DFT results

Task: estimate the DFT (LDA) result for Ti2Nb3Mo3 intermetallic [Pmm2, #25].
Answer: density of states within about 0.2 eV of the Fermi level 1.248 states/eV per atom

Q: What does DFT (LDA) give for Ti2GaAl intermetallic [P4/mmm, #123] ([110] axis strained by +4.5%, remaining dimensions unchanged)?
A: The density of states within about 0.2 eV of the Fermi level is 0.879 states/eV per atom and the mean Fermi velocity is 3.338 10⁵ m/s.

Q: What does DFT-PBEsol give for Cd3SnSe4 (cadmium tin selenide) [Cmmm, #65] (in the Cd3ZnSe4 lattice)?
A: The density of states within about 0.2 eV of the Fermi level is 0.158 states/eV per atom.

Task: estimate the DFT-PBEsol result for rock-salt scandium monosulphide.
Answer: density of states within about 0.2 eV of the Fermi level 0.505 states/eV per atom, mean Fermi velocity 7.530 10⁵ m/s, shear modulus (Hill average) 59.09 GPa, Young's modulus (Hill average) 150.7 GPa, elastic constant C11 273.3 GPa and elastic constant C12 31.01 GPa

Q: What does DFT-PBEsol give for Ni4GeSn [P-6m2, #187]?
A: The density of states within about 0.2 eV of the Fermi level is 0.612 states/eV per atom.

Q: What does r²SCAN+rVV10 give for GeSb2S2Te2 [R-3m, #166] (remark: doubtful)?
A: The density of states within about 0.2 eV of the Fermi level is 0.034 states/eV per atom.

Task: estimate the BLYP result for ScLaBiRuO6 [R3].
Answer: density of states within about 0.2 eV of the Fermi level 0.426 states/eV per atom, spin polarisation near the Fermi level -95.87 % and largest spin moment on one atom 0.687 μB

Task: estimate the DFT-PBE result for Ge2SiC [Pmm2, #25].
Answer: density of states within about 0.2 eV of the Fermi level 0.150 states/eV per atom

Task: estimate the DFT-PBEsol result for B2 RuTi [Pm-3m, #221].
Answer: density of states within about 0.2 eV of the Fermi level 0.244 states/eV per atom and mean Fermi velocity 7.504 10⁵ m/s

Q: What does MS2 give for WBiF (tungsten bismuth fluoride) [P-6m2, #187] (at 1 gigapascals)?
A: The density of states within about 0.2 eV of the Fermi level is 1.127 states/eV per atom.

Task: estimate the PBE+D3(BJ) result for NbWS4 (niobium tungsten sulfide) [Cm, #8] ((100) biaxial strain, ε = +1.2%).
Answer: density of states within about 0.2 eV of the Fermi level 0.436 states/eV per atom, energy relative to the unstrained cell 3.963 meV/atom and mean in-plane stress, positive in tension 3.098 GPa

Q: What does DFT-PBEsol give for rock-salt ZrN [Fm-3m]?
A: The density of states within about 0.2 eV of the Fermi level is 0.324 states/eV per atom, the mean Fermi velocity is 10.42 10⁵ m/s and the energy relative to the P63/mmc structure is -47.77 meV/atom.